DFT results

Pt2P3N (space group P21)
functional: HISS
remark: doubtful
reciprocal of the direction-averaged inverse hole effective mass: 0.266 m₀

RbVN2 (rubidium vanadium nitride) (space group Fd-3m)
functional: SCAN
remark: doubtful
reciprocal of the direction-averaged inverse hole effective mass: 0.282 m₀

NaBC (space group P-6m2)
functional: DFT-r2SCAN
reciprocal of the direction-averaged inverse hole effective mass: 0.363 m₀
Hill shear modulus: 117.3 GPa
Hill-averaged Young's modulus: 276.8 GPa
elastic stiffness constant C11: 507.0 GPa
elastic stiffness constant C12: 71.67 GPa

KAgSnCl6 (potassium silver tin chloride) (space group P312)
functional: TASK
remark: doubtful
reciprocal of the direction-averaged inverse hole effective mass: 4.990 m₀

ordered In0.5Al0.25Ga0.25Sb0.25As0.75 (space group Cm)
functional: DFT-HSE06
reciprocal of the direction-averaged inverse hole effective mass: 0.106 m₀
alloy formation enthalpy from the Cm parent compounds In2Al2SbAs3 and In2Ga2SbAs3: 8.780 meV/atom

Mg4AsPN6 (space group Cm)
functional: r²SCAN+D3(BJ)
reciprocal of the direction-averaged inverse hole effective mass: 1.318 m₀
maximum zone-centre phonon frequency ω_max of the modelled cell: 981.7 cm⁻¹

AgSc2AsSe2 (space group I-4m2)
functional: BEEF-vdW
reciprocal of the direction-averaged inverse hole effective mass: 1.011 m₀
Hill shear modulus: 8.42 GPa
Hill-averaged Young's modulus: 23.80 GPa
elastic stiffness constant C11: 63.21 GPa
elastic stiffness constant C12: 37.29 GPa

BaMgSF2 (space group P4mm)
functional: AM05
remark: doubtful
reciprocal of the direction-averaged inverse hole effective mass: 0.767 m₀

Ba2MgCrO6 (space group Fm-3m)
functional: OFR2
remark: doubtful
reciprocal of the direction-averaged inverse hole effective mass: 2.174 m₀

ordered Cs0.5Rb0.5AuO2 (space group Amm2)
functional: DFT (LDA)
reciprocal of the direction-averaged inverse hole effective mass: 2.058 m₀

Zn6SSe5 (space group P3m1)
functional: r²SCAN+D3(BJ)
reciprocal of the direction-averaged inverse hole effective mass: 0.367 m₀

SrCdSn2O6 (strontium cadmium tin oxide) (space group R3)
functional: TASK
reciprocal of the direction-averaged inverse hole effective mass: 2.455 m₀

ZrTeS4 (space group P2/m)
functional: r²SCAN+D3(BJ)
reciprocal of the direction-averaged inverse hole effective mass: 0.215 m₀

KAgCdSeS (space group P-1)
functional: DFT-r2SCAN
reciprocal of the direction-averaged inverse hole effective mass: 0.953 m₀
maximum zone-centre phonon frequency ω_max of the modelled cell: 337.1 cm⁻¹

AlGaSSe2 (space group R3m)
functional: OFR2
reciprocal of the direction-averaged inverse hole effective mass: 0.530 m₀

Cs2TeCl4Br2 (space group I4/mmm)
functional: WC
reciprocal of the direction-averaged inverse hole effective mass: 1.442 m₀
Hill shear modulus: 7.31 GPa
Hill-averaged Young's modulus: 18.30 GPa
elastic stiffness constant C11: 22.17 GPa
elastic stiffness constant C12: 6.05 GPa